Computed values

According to PBEsol ΔSCF on r2SCAN+rVV10 geometries, a surface Mg atom (bonded to 5 O, and to F of the adsorbate; 0.1 Å above the adsorbate-free surface's top heavy atom) beside reacted NF3 (split into FN (on Mg and O) and 2 × F (on Mg)) on MgO(100) (clean surface) (coverage 0.71 per nm²) (remark: its lab check passed, but had no case like this; other products may be lower) has a Mg 2p3/2 chemical shift referenced to the substrate's own Mg 2p3/2 line of 0.97 eV.